Within r2SCAN+rVV10, Tl₂ThBr₆ (space group P2₁/c, no. 14) is found to have a mean Bader charge on thallium atoms of 0.71 e, a mean Bader charge on thorium atoms of 2.44 e and a mean Bader charge on bromine atoms of -0.64 e.